one Pd atom on free-standing pristine monolayer 1T-TiS2, where it lands by r2SCAN+rVV10 → q$_{Bader}$(Pd) 0.15 e, site-projected moment of Pd (Hirshfeld scheme) 0.00 μ_B, total magnetic moment 0 μ_B, nearest-neighbor Pd–S distance 2.29 Å, nearest-neighbor Pd–Ti distance 2.84 Å